Computed values

compound, system, functional, remark, result
the gas-phase dissociative electron attachment e⁻ + TeO2(OH) → TeO2⁻ + OH, -, B2GP-PLYP-D3(BJ)//ωB97X-D3(BJ), not checked against measurements, 0 K thermochemical threshold energy -0.83 eV
a-Al₂O₃ functionalized with OH at 7.2 groups/nm², "surface Al atom (bonded to 5 O, and to N of the adsorbate; 1.9 Å below the adsorbate-free surface's top heavy atom) beside intact adsorbed BuNH2, θ = 0.90 nm⁻²", r2SCAN on r2SCAN+rVV10 geometries, "one small patch, and a learned potential made the glass; the surface is metastable, as it has a lower form", "atoms-in-molecules (AIM) charge on Al in the ground state 2.51 e; net Bader charge of the core-ionized aluminum atom, core-hole charge included 2.93 e"
N on O's site in amorphous In-Ga-Zn oxide (In:Ga:Zn = 10:1:1), "Fermi level at the conduction band minimum, against ½N2 and ½O2", HISS, "a learned potential made the glass; not checked against measurements, and a related check on crystals missed", σ of the defect formation energy E^f over all sampled sites for q = +1 0.47 eV; σ of the defect formation energy E^f over all sampled sites for q = -1 0.32 eV
"fluorinated β-Ga2O3(010), with 11.6 F per nm²", "reaction Ga(acac)* + 2 F* → Ga vacancy + GaF2(acac)(g) at a top Ga atom (originally bonded to 3 F and 2 O), 1.37 nm² cell", HSE06-D3(BJ)//r2SCAN+rVV10, "not checked against measurements; the surface is metastable, as it has a lower form", desorption energy (E_des) of the etch product 4.36 eV